Task: estimate the rev-vdW-DF2 result for the titanium vanadium platinum sulfide TiVPtS₆ (space group Cm) (biaxially strained by -1% in the (010) plane).
Answer: largest spin moment on one atom 0.923 μB, energy relative to the unstrained cell 1.375 meV/atom and mean in-plane stress, positive in tension -1.047 GPa

Task: estimate the DFT-r2SCAN result for monoclinic iron(III) niobate (space group P2/c) (biaxially strained by +2% in the (001) plane).
Answer: largest spin moment on one atom 4.127 μB, energy relative to the unstrained cell 7.870 meV/atom and mean in-plane stress, positive in tension 5.913 GPa